Simulation summary

When the band of the Si-H stretch of SiH bonded to three Si (2 modes per cell) at the reacting site before the step AsH3(g) → AsH2* + H* (at two bonded surface atoms (bare Si and bare Si)) on otherwise H-covered Si(110) (1.3 nm² cell) is calculated with GGA-PBEsol (remark: not checked against measurements), the out-of-plane IR intensity per cell is 16 km/mol. We ran rev-vdW-DF2 on the band of the O-H stretch of hydrogen-bonded OH bonded to Si (the lower in wavenumber of 2 such; one mode per cell) at the reacting site after the step O-SiH2I* + H2O → O-SiH2(OH)* + HI (earlier: SiH2I2 binds at O-H and loses I as HI) on Q³ α-cristobalite SiO2(101) surface (4.9 SiOH nm⁻²) (1.6 nm² cell) (remark: not checked against measurements; the product may have lower forms) and found that its out-of-plane IR intensity per cell is 170 km/mol.